First-principles data

bare NiSi(010), in the setting Pnma, whose b is the shortest axis, C atom (bonded to 3 H and Al) of intact adsorbed AlMe2(OiPr), coverage 0.44 per nm² by PBEsol ΔSCF on r2SCAN+rVV10 geometries (remark: not checked against measurements; the thin slab distorts; the surface is metastable, as it has a lower form; at best metastable, as a reacted form is lower) → core-level C 1s binding-energy shift (relative to C bonded to 3 H and Al in gaseous AlMe2(OiPr), 1.95 Å from its heavy neighbour, after adding the adsorbate-free surface's work function) -1.47 eV
β-Si3N4, H(i)-Si(N), on the N site with 3 Si neighbours at a mean 1.74 Å, net spin 1 μB at charge +1 and 0 μB at charge 0 by DFT-r2SCAN (remark: one charge is never the lowest (negative U)) → configuration-coordinate difference ΔQ between the q = +1 and q = 0 equilibrium geometries 2.55 amu^½ Å, largest shift in atomic position between the relaxed +1 and 0 charge states 0.35 Å